DFT results

r²SCAN predicts that H$_\text{i}$ in Ga$_5$NiSc [P4/mmm, No. 123] has an E$_{bind}$ (single H interstitial) of -0.82 eV, a V(host + one H atom) − V(host) of 2.8 Å³ and a change in total magnetic moment of the cell on adding one H atom of 0.00 μB.

r²SCAN gives H$_\text{i}$ in Ti$_5$Si$_4$ [P4$_1$2$_1$2, No. 92] an E$_{bind}$ (single H interstitial) of 0.23 eV, a V(host + one H atom) − V(host) of 0.7 Å³ and a change in total magnetic moment of the cell on adding one H atom of 0.00 μB.

r²SCAN gives H$_\text{i}$ in NbTiB$_3$ [Cmcm, No. 63] an E$_{bind}$ (single H interstitial) of -0.66 eV, a V(host + one H atom) − V(host) of 2.2 Å³ and a change in total magnetic moment of the cell on adding one H atom of 0.00 μB.

r²SCAN gives H$_\text{i}$ in Gd$_3$Te$_4$ [C2/m, No. 12] an E$_{bind}$ (single H interstitial) of -0.12 eV, a V(host + one H atom) − V(host) of 4.4 Å³ and a change in total magnetic moment of the cell on adding one H atom of 0.20 μB.